DFT results

Crystal & System & Functional & Length of the longest C-N bond within the adsorbed species [Å] \\
\hline
Ni(iPr-amd) adsorbed on Al-terminated NiAl(100) & iPr-amd: N,N'-diisopropylacetamidinate & rev-vdW-DF2 & 1.52 \\